Computed values

Q: What does DFT-r2SCAN give for Hg4SSe3 [Pmm2]?
A: The formation energy per atom is -0.24 eV atom⁻¹.

Q: What does DFT-PBEsol give for Hg2CdTe3 [I4/mmm]?
A: The formation energy per atom is -0.13 eV atom⁻¹.

Q: What does PET-OMat-S+D3(BJ) (machine-learned potential) give for Ag3CuY4Te8 [#81]?
A: The formation energy per atom is -0.64 eV atom⁻¹.

Q: What does MACE-MPA-0 (machine-learned potential) give for Ga2CO [#166]?
A: The formation energy per atom is -0.37 eV atom⁻¹.

Task: estimate the rVV10 result for Ni7LiCu4 [#25] (remark: doubtful: it includes the strain energy of another functional's geometry).
Answer: formation energy per atom 0.02 eV atom⁻¹

Q: What does MS-PBEl give for BaTi2GaO6 [#8] (remark: doubtful: it includes the strain energy of another functional's geometry)?
A: The formation energy per atom is -2.51 eV atom⁻¹.

Task: estimate the PET-OMat-S+D3(BJ) (machine-learned potential) result for TiSn4S8Se2 [#12].
Answer: formation energy per atom -0.64 eV atom⁻¹

Q: What does DFT-r2SCAN give for In5AgSeS7 [#160]?
A: The formation energy per atom is -0.71 eV atom⁻¹.